Simulation summary

Crystal; Symmetry; System; Method; Remark; Result
rutile SnO2; -; gallium atom occupying a tin lattice site complexed with a niobium atom occupying a tin lattice site, charge-state-specific ground-state geometry; HSE; not checked against measurements; "transition level ε(+/0) measured from the VBM 0.34 eV; pressure coefficient of the (+1/0) charge transition level with respect to the valence band edge -9 meV/GPa; pressure derivative of the (+1/0) level depth below the conduction-band minimum 65 meV/GPa"
zinc-blende InP; -; rhodium atom occupying an indium lattice site, net magnetization 2 μB (q = 0), 3 μB (q = -1); DD-r2SCAN; "the spin is unsure; such barriers missed their lab check, and real ones can be far lower"; "classical thermal barrier for electron capture from the 1D configuration-coordinate model, starting charge state 0 0.29 eV; Marcus barrier for electron capture in charge state 0 0.31 eV; activation barrier for capture of a hole at charge -1, Marcus model 0.59 eV"
Si–Ge bond oxidation in Si(OH)3-Ge(SiH3)3 (SiGe model cluster) by aqueous HO2⁻; -; pathway other than the lowest located, oxidation via two or more elementary steps, 3 additional waters treated explicitly, 1 molar etchant; ωB97M-V/C-PCM//B3LYP-D4; "this method missed its lab check; ωB97M-V's barriers for Ge and SiGe are far above those from measured etch rates"; Gibbs free energy barrier at 25 °C (largest rise from the reactants or any preceding minimum) 61.6 kJ mol⁻¹
the gas-phase ligand exchange Mo(CH2CHCH2)Cp(CO)2 + BCl3 → MoCpCl(CO)2 + BCl2CH2CHCH2; -; -; r2SCAN-D4//ωB97X-D3(BJ); not checked against measurements; singlet TS enthalpy at 298 K with respect to the isolated reactants (step 1 of 2) 58.2 kJ mol⁻¹
transition state of the gas-phase abstraction Pt(MeCp)(CH3)3 + CF3 → Pt(MeCp)(CH2)(CH3)2 + CHF3; -; doublet reaction channel; ωB97X-D3(BJ); -; "r_C–H (breaking bond) 1.28 Å; Mayer bond order for the C-H bond being cleaved 0.64; r_C–H (forming bond) 1.44 Å; forming-bond C-H Mayer BO 0.41"
pyridine adsorbed on bare amorphous HfO2; -; not dissociated, surface concentration 0.84E14 cm-2; r2SCAN+rVV10; one small patch, and a learned potential made the glass; "d_min(N_ads-Hf_surf) 2.32 Å; largest change in C-N bond length on adsorption 0.012 Å"
HfZrO4; P-1; Ce on Hf's site, an ordered alloy; r2SCAN with HSE06 band edges; "such peaks were too low in GaN; not checked against measurements"; photoluminescence peak energy for radiative recombination of a valence-band hole with the defect in charge state -1 2.85 eV
amorphous In-Ga-Zn oxide (In:Ga:Zn = 4:1:1); -; nearest metal to an H on metal at an O vacancy holding one H (charge +1); r2SCAN ΔSCF; "not checked against measurements; a learned potential made the glass; without the cell's charged background, about 0.2 eV higher per unit of positive charge"; "site-averaged Ga 2p CLS (6 Ga sites, site BE minus mean Ga BE in the defect-free film) 0.16 eV; minimum Ga 2p core-level binding-energy shift over 6 Ga sites (relative to the Ga mean in the defect-free film) -0.01 eV; Ga 2p binding energy minus its mean over Ga atoms in the defect-free film, highest of 6 sites where the atom in question is Ga 0.53 eV"
wurtzite AlN(0001) film sandwiched between Ti-terminated TiN(111) electrodes under short-circuit conditions; -; 8 cation planes thick, rock-salt TiN strained to fit the film, abrupt single-domain model, with 1 N added for each outermost cation at its top interface, polarized toward the top interface; LDA on r2SCAN+rVV10 geometries; "not checked against measurements; sensitive to spin in the reference capacitor"; change in electron barrier height at the top interface relative to the stoichiometric interface 0.64 eV
interstitial Si near the interface of SiO2 on Si3N4; -; 2.3 Å into the amorphous Si3N4 from interface 1, bonded to 2 N at charge +2, bonded to 1 N + 3 Si at charge -2; HSE; "one site in one model; this method missed its lab check"; Fermi contact coupling of 29Si at the atom carrying the most spin, charge state -1 -323.3 MHz
vacancy on the C site near the SiO2-on-4H-SiC(1-100) interface; -; at a depth of 1.2 Å in the 4H-SiC from interface 2, site bound to 4 Si; HSE; "one site in one model; a metastable level; the carrier is trapped on other atoms nearby; involves a charge that breaks a bond of the interface's own; this method missed its lab check"; "(-1/-2) charge transition level above the VBM of 4H-SiC 2.62 eV; -1/-2 transition level below the CBM of 4H-SiC 0.51 eV; defect level (-1/-2) above EV of a-SiO2 5.12 eV; thermodynamic transition level (-1/-2), energy below the conduction band minimum of amorphous SiO2 2.35 eV"
gaseous CF3CF2CH3; -; name: 1,1,1,2,2-pentafluoropropane; G0W0@ωB97X-D3(BJ)//ωB97X-D3(BJ); not checked against measurements; "ionisation energy of occupied level 10, counted from the highest, degenerate levels grouped 20.9 eV; ionisation energy of occupied level 11, counted from the highest, degenerate levels grouped 22.5 eV; ionisation energy of occupied level 12, counted from the highest, degenerate levels grouped 24.5 eV; ionisation energy of occupied level 13, counted from the highest, degenerate levels grouped 26.5 eV; ionisation energy of occupied level 14, counted from the highest, degenerate levels grouped 38.4 eV; ionisation energy of occupied level 15, counted from the highest, degenerate levels grouped 38.9 eV"
amorphous In-Zn-O with In:Zn = 5:1; -; "In atom (bonded to 6 O; 2.61 Å from the defect) (the higher in coupling of 2 such) at interstitial H (charge -1; as a hydroxyl; nearest metals Zn at 2.5 Å, In at 2.6 Å, In at 2.6 Å, In at 2.7 Å and In at 3.1 Å)"; HSE06 on r2SCAN geometries; "such values missed their lab check, which had only other elements; a learned potential made the glass; it may ionize in a larger cell; metals trap two of the electrons, and in HSE06 such forms are almost never as stable as charge +1; includes a lasting rearrangement of the glass"; ¹¹⁵In quadrupole coupling C_Q (eQV_zz/h) 156 MHz
Si3Ge (P-4m2) containing 1.5×10²¹ Tl atoms/cm³ in place of 4.17% of the Si atoms; -; chemically ordered alloy, neutral supercell dopants, site coordinated by 2 Si + 2 Ge, host r2SCAN lattice constants, mm2 site symmetry, SOC neglected; LAK on r2SCAN geometries; "not checked against measurements; another form is close in energy, and other methods may prefer it; the band is ill-defined at some k-points"; "unfolded spectral weight at the Fermi wave vector kF 58 %; relative Tl weight in the band's Fermi-surface states 13 %; contribution of the replaced host atom to the band at the Fermi surface before doping 2.8 %"
product complex of the gas-phase ligand exchange Zr(N(CH3)2)4 + AlH3 → ZrH(N(CH3)2)3 + AlH2(N(CH3)2); -; singlet state; ωB97X-D3(BJ); -; "entropy change from the isolated reactants at 298 K and 1 bar -187.3 J/(mol K); N–Al bond length (additional bond between the reactants) 1.92 Å; N-Al Mayer bond order (extra bond between the reactants) 0.66; Hirshfeld fragment charge (first reactant) 0.23 e"
the reaction CoCl2* → CoCl* + Cl* on Si-terminated CoSi2(111) precovered with 3.6 N(CH3)2 per nm²; -; 1.12 nm² cell; RPBE//rev-vdW-DF2; this method puts whole depositions too far uphill; ΔE_rxn (species adsorbed separately) -0.79 eV
one H sitting in an O vacancy of amorphous In-Si oxide having In:Si = 14:1; -; averaged over sites; DD-PBE0; "a learned potential made the glass; not checked against measurements"; vacancy-filling energy per H relative to H2 gas, with charge +2 empty and +1 filled and the Fermi energy at the conduction-band minimum (negative if favorable) -0.17 eV
amorphous In-Ga-O with In:Ga = 2:1; -; "hydroxyl's O at interstitial H (charge -1; with two electrons trapped on metals)"; HSE06 ΔSCF on r2SCAN geometries; "a learned potential made the glass; without the cell's charged background, about 0.2 eV higher per unit of positive charge; most sites may ionize in a larger cell; some sites aren't minima in HSE06; some sites include a lasting rearrangement of the glass; most sites are probably less stable than at charge +1"; "O 1s BE shift vs. the defect-free film's O mean (average of 33 sites) 1.09 eV; lowest of 33 site-resolved oxygen 1s binding-energy shifts, with the oxygen mean in the defect-free film taken as zero 0.15 eV; O 1s core-level shift (CLS) from the mean O 1s BE of the defect-free film, maximum across 33 sites 2.10 eV; O 1s XPS binding-energy shift from the element's average in the defect-free film (mean over the 5 sites 2-fold coordinated by In) 0.76 eV; average O 1s BE shift for the 10 sites with 2 In and 1 Ga nearest neighbors (vs. the O mean in the defect-free film) 1.35 eV; O 1s XPS binding-energy shift from the element's average in the defect-free film (mean over the 14 sites 3-fold coordinated by In) 0.96 eV"
TS(CoH(PF3)3 + Si2H6 → CoH(SiH3)2(PF3)3, gas-phase oxidative addition); -; S = 0 pathway; ωB97X-D3(BJ); -; "breaking Si–Si bond length 2.36 Å; Mayer bond index of the cleaving Si–Si bond 0.84; shorter incipient Co-Si bond distance 2.62 Å; Mayer bond order of the shorter Co-Si bond being formed 0.28; longer forming Co-Si bond length 2.82 Å; Mayer bond index of the longer forming Co-Si bond 0.23"
homogeneous gas-phase protolytic reaction between W(CH3)6 and HI producing W(CH3)5I and CH4; -; -; CCSD(T)//ωB97X-D3(BJ); the same calculation in ωB97M-V missed its lab check on transition metals' reaction enthalpies; enthalpy change from reactants to products at 298 K -147.8 kJ mol⁻¹
one H atom on free-standing pristine monolayer 1H-WS2; -; where it lands; r2SCAN+rVV10; -; "highest harmonic vibrational frequency of the guest (sheet fixed) 1926 cm-1; 2nd highest harmonic wavenumber of the guest with the sheet frozen 664 cm-1; 3rd highest harmonic vibrational frequency of the guest (sheet fixed) 598 cm-1"
one added water molecule (whole or as two hydroxyls) in amorphous Ga-Zn oxide (Ga:Zn = 2:1); -; mean over sites beside voids; DD-PBE0; "a learned potential made the glass; not checked against measurements, and a related check on crystals missed"; E_2OH − E_molecule -0.25 eV
H-terminated Ge(001)-(2×1) except at the reaction site; -; "reaction SiCl4(g) → SiCl3* + Cl* (dissociative adsorption; SiCl3 goes to the Ge atom and Cl to the Sn atom) at neighbouring atoms of two dimers in one row (bare Ge and bare Sn), surface cell area 2.56 nm²"; RPBE//r2SCAN+rVV10; not checked against measurements; "adsorption energy of the reactant before it reacts (negative values mean binding) 0.38 eV; ΔE_rxn from the separated reactants to the product -0.60 eV"
SiO2 on Si(001); -; Si dangling bond (backed by three Si, a centre of the Pb family) near the interface, 0.9 Å into the Si from interface 1, total charge 0, reaction: Si-Cl + H2O → Si-OH + HCl; r²SCAN; "one path at one site in one model; the products have a lower arrangement; only H's modes are counted; not checked against measurements"; "ΔZPE of the forward barrier for H -0.127 eV; zero-point vibrational energy (ZPVE) correction to the forward barrier height, deuterium case -0.090 eV; ZPE(transition state) − ZPE(final state) for hydrogen -0.025 eV; ZPE correction to the reverse activation energy (D) -0.018 eV; change in reaction energy due to zero-point energy, for hydrogen -0.102 eV; zero-point energy contribution to ΔE of reaction, with deuterium -0.072 eV"